Computed values

Crystal, Space group, Method, N(E) within ~0.2 eV of E_F [states/eV per atom], Spin polarization near the Fermi level [%], Largest on-site spin moment [μ_B]
Al₃AgFe₂, "P4/mmm, tetragonal", hybrid DFT (HSE06), 0.277, -45.68, 0.615